First-principles data

| Formula | System | Functional | Remark | Log10 of the uptake rate on Cu(111) over that on SiOCH (150 °C) | Log10 of the uptake rate on Cu(111) over that on SiOCH (250 °C) | Log10 of the uptake rate on Cu(111) over that on SiOCH (350 °C) |
|---|---|---|---|---|---|---|
| bare Cu(111) versus methylated amorphous SiO2 (a model of SiOCH), with 2.8 Si-CH3 and 1.4 OH per nm² | initial uptake of bis(cyclopentadienyl)ruthenium after the inhibitor (dimethylamino)trimethylsilane (100 Pa; a layer with a one-molecule gap in each cell wherever it stays, which leaves SiOCH with none), precursor at 10 Pa | transition-state theory on rev-vdW-DF2//r2SCAN+rVV10 (no better than guessing on published processes) | this method missed its lab check on sticking probabilities; first steps on ideal surfaces, not a film's selectivity; one patch of a glass that a learned potential made; the slab may have a lower form; this approach missed its lab check on selectivity; uptake on Cu(111) may be too high; uptake on SiOCH may be too low | 14.1 | 10.6 | 8.5 |